Calculated properties

SrBaCaNSb (space group Pmmm); HSE06 (remark: doubtful: it includes the strain energy of another functional's geometry); alloy formation enthalpy from the P4/mmm parent compounds SrCa<sub>2</sub>NSb and SrBa<sub>2</sub>NSb: 37.46 meV/atom
CrCo<sub>3</sub> (space group Pm-3m), point defect W<sub>Cr</sub>, 1-in-8 replacement; LDA (remark: doubtful); net magnetic moment of the simulation cell (spin only): 0.343 Bohr magnetons
LaSb, (110) film, about 15 Å thick, with Y for the outermost La; PBEsol; average DOS within approximately ±0.2 eV of the Fermi level: 0.517 states/eV per atom
Y<sub>2</sub>HfN<sub>3</sub> (space group P-3m1), point defect Zr<sub>Hf</sub>, 1-in-4 replacement; r2SCAN+SOC; average DOS within approximately ±0.4 eV of the Fermi level: 0.183 states/eV per atom